According to r2SCAN+SOC, hole-type charge carriers in LaF₃ (No. 59) has a Seebeck coefficient at 900 K (doping 1e+18 per cm³) of 868 μV/K, a Seebeck coefficient at 900 K (doping 1e+19 per cm³) of 670 μV/K, a Seebeck coefficient at 900 K (doping 1e+20 per cm³) of 472 μV/K and a Seebeck coefficient at 900 K (doping 1e+21 per cm³) of 279 μV/K.
At the r2SCAN+U and HSE06 level, CrTiMoO6 (P42nm) (remark: signs depend on the cell's orientation) shows a piezoelectric stress coefficient (e15) of 0.76 C/m², a piezoelectric stress coefficient (e31) of 0.51 C/m² and a piezoelectric stress coefficient (e33) of 1.49 C/m².
At the r²SCAN level, Ag₃Hf₂F₁₄ (No. 2) shows an isochoric specific heat at 298 K of 0.431 J/(g K).
At the HSE level, Dy2TiO5 (Pnma) shows an electronic permittivity of 3.91, a refractive index of 1.98, a birefringence of 0.022, a reflectance below the gap of 0.108 and an electronic polarisability of 12.6 Å³ per formula unit.
According to r2SCAN and r2SCAN+rVV10, AgAlSe₂ (No. 115) has a highest polar longitudinal frequency of 421 cm-1.
According to r2SCAN+U, Mg2MnWO6 (R3) (at 600 K) has a median free path (heat carriers) of 21 nm, a median speed (heat carriers) of 3.3 km/s and a median lifetime (heat carriers) of 4.7 ps.
According to r²SCAN, MgGa (No. 88) has a highest phonon energy of 33 meV.
According to r²SCAN, Ag2Zn2F7 (Fd-3m) has a site moments (Ag) of 0.33 μB.
At the r²SCAN level, HoPS₄ (No. 142) (at 600 K) shows a lattice thermal conductivity (a) of 0.79 W/(m K), a lattice thermal conductivity (b) of 0.79 W/(m K) and a lattice thermal conductivity (c) of 0.86 W/(m K).
According to r2SCAN+SOC, n-type carriers in α-GaGeTe (remark: The undoped crystal's own electrons and holes change the coefficient by 10 μV/K or more up to 10¹⁸ per cm³ at 600 K and up to 10¹⁹ at 900 K, and the second set's often at heavier doping and lower temperature too. Those values hang on the gap, and on giving electrons and holes the same relaxation time. r2SCAN usually makes a gap too narrow. HSE06 gives these bands a gap of 0.80 eV) has a Seebeck coefficient at 600 K (doping 1e+18 per cm³) of -509 μV/K, a Seebeck coefficient at 600 K (doping 1e+19 per cm³) of -373 μV/K, a Seebeck coefficient at 600 K (doping 1e+20 per cm³) of -185 μV/K and a Seebeck coefficient at 600 K (doping 1e+21 per cm³) of -44 μV/K.
According to r²SCAN, BaCe₂MnS₅ (No. 140) has a formation energy of -2.17 eV/atom.
At the HSE06+SOC level, n-type carriers in Sr₂SnTe₂S₂ (No. 11) shows a highest power factor over relaxation time (300 K) of 6.2 ×10¹⁰ W/(m K² s), a highest power factor over relaxation time (600 K) of 18 ×10¹⁰ W/(m K² s) and a highest power factor over relaxation time (900 K) of 34 ×10¹⁰ W/(m K² s).